clean Ir(111), band of the Ir-H stretch of IrH bonded to 9 Ir (one mode per cell) at the reacting site after the step GeH4 → GeH3* + H*, cell area 1.0 nm² | r²SCAN+rVV10 (remark: the product may have lower forms) | mean bond distance of the stretching bonds: 1.591 angstrom | axial component of the bond's Cartesian interatomic force constant: 16.5 eV/Å²
the intermediate in the aqueous cleavage of the Ge-Si bond of GeH2(SiH3)-SiH3 (a cluster model of SiGe) by OH⁻, 6 further explicit waters, etchant at 1 mol/L, direct path with no adduct; at this point: with the bond broken and a new group on the center | B3LYP-D4/C-PCM | Ge–Si(leaving group) distance: 4.178 angstrom | Ge–O bond distance (new bond): 1.838 angstrom | ∠(new ligand–central atom–leaving group): 51 degrees